Simulation summary

compound, system, theory, remark, E_elec(products) − E_elec(reactants) [eV], reaction free energy at 200 °C with each gas at 1 bar [eV], reaction free energy at 300 °C with each gas at 1 bar [eV], reaction free energy at 400 °C with each gas at 1 bar [eV]
reaction MoCl4(g) + CH3OH(g) → Mo(s) + CO(g) + 4 HCl(g), -, optB88-vdW//rev-vdW-DF2, "this method missed its lab check, putting depositions too far uphill", 2.28, 0.09, -0.28, -0.66
the reaction Ru(cymene)(tmm)(g) + 7 N2H4(g) → Ru(s) + 14 HCN(g) + 17 H2(g), "cymene: p-cymene, tmm: trimethylenemethane", r²SCAN+rVV10//rev-vdW-DF2, "this method missed its lab check, putting depositions too far uphill", 19.78, -0.25, -3.46, -6.72